isolated ZnO(10-10) slab of 6 cation planes built from the P6_3mc wurtzite phase, 2×1 cell, bare, doped with 1 Ca for Zn per 34 Å² cell, dopants in the outermost cation layer by r2SCAN on r2SCAN+rVV10 geometries (remark: not checked against measurements) → solution energy (taking up rock-salt CaO and giving off wurtzite ZnO) 0.084 eV per Ca, change on doping in the vacuum-level step (face near the dopants minus far face) -2.04 eV